rev-vdW-DF2 on r2SCAN+rVV10 geometries gives single Ni atom on freestanding 1T-HfS$_{2}$ monolayer with one S vacancy in the top S layer (remark: not checked against measurements) a top-to-bottom penetration barrier (E$_{b}$) from the as-landed adsorbed state of 1.54 eV and an energy barrier for penetration through the sheet from below, measured from the landing site of 1.53 eV. RPBE on r2SCAN+rVV10 geometries gives isolated Mn atom on substrate-free 1T-SnS$_{2}$ single layer with a cross-layer S vacancy pair on nearest-neighbour top and bottom sites (remark: not checked against measurements) a penetration barrier through the sheet from the landing site of 1.35 eV. r2SCAN+rVV10 gives single Ag atom on free-standing graphene with a six-atom vacancy (one ring removed) whose 6 edge atoms are substituted by O (remark: not checked against measurements) a penetration barrier through the sheet from the landing site of 0.10 eV. RPBE on r2SCAN+rVV10 geometries predicts that lone sodium adatom on suspended monolayer 1H-MoTe$_{2}$ with a molybdenum monovacancy (remark: not checked against measurements; assumes that the spin changes freely) has a penetration barrier through the sheet from the landing site of 1.36 eV. r2SCAN+rVV10 predicts that one Mn atom on free-standing graphene with a divacancy whose 4 rim atoms are alternately substituted by N and O (remark: not checked against measurements; leaving the opening costs more) has a penetration barrier through the sheet from the landing site of 0.24 eV. RPBE on r2SCAN+rVV10 geometries gives one iron atom on an unsupported 1H-MoS$_{2}$ monolayer with two neighbouring columns of sulfur removed (remark: not checked against measurements; assumes that the spin changes freely; leaving the opening costs more) a penetration barrier through the sheet from the landing site of 1.79 eV. RPBE on r2SCAN+rVV10 geometries predicts that one titanium atom on a free-standing graphene sheet with a double-vacancy defect (remark: not checked against measurements; leaving the opening costs more) has a penetration barrier through the sheet from the landing site of 1.25 eV. r2SCAN+rVV10 predicts that an Ga atom adsorbed on free-standing graphene containing a divacancy with 4 O-for-C substitutions around its edge (remark: not checked against measurements) has a penetration barrier through the sheet from the landing site of 1.64 eV. r2SCAN+rVV10 gives one Ta atom on free-standing monolayer 1H-WSe2 with two neighbouring Se vacancies in the upper face (remark: not checked against measurements; from below, a trap on the path costs more to leave; assumes that the spin changes freely) a top-to-bottom penetration barrier (E$_{b}$) from the as-landed adsorbed state of 4.76 eV and an energy barrier for penetration through the sheet from below, measured from the landing site of 0.08 eV. RPBE on r2SCAN+rVV10 geometries gives Pd on free-standing pristine graphene under +4% biaxial strain (tensile) (remark: not checked against measurements) a penetration barrier through the sheet from the landing site of 9.43 eV. r2SCAN+rVV10 predicts that single Pt atom on freestanding 1T-HfS$_{2}$ monolayer with one S vacancy in the top S layer (remark: not checked against measurements) has a top-to-bottom penetration barrier (E$_{b}$) from the as-landed adsorbed state of 2.96 eV and an energy barrier for penetration through the sheet from below, measured from the landing site of 0.69 eV. RPBE on r2SCAN+rVV10 geometries gives Ni adatom on freestanding h-BN monolayer with a B vacancy, biaxially stretched by 4% (remark: not checked against measurements; assumes that the spin changes freely; leaving the opening costs more) a penetration barrier through the sheet from the landing site of 0.50 eV.